Formula  Symmetry  Functional  Mean ε2 over 800–2500 nm (interband only, no Drude term)
ordered Pd3In0.5Al0.5  P4/mmm, No. 123  r2SCAN  25
LaPtCuAl5  Imm2, No. 44  r2SCAN  29
Y3Ni4P4  Immm, No. 71  r2SCAN  27
MgRuSb  Pnma  r2SCAN  21
Nb2FeSi2  Immm, No. 71  r2SCAN  37
YPd3Ag2  Cmmm, No. 65  r2SCAN  21
Pt2ZrSi  Cmcm, No. 63  r2SCAN  15
BaPdCuP2  I-4m2, No. 119  r2SCAN  12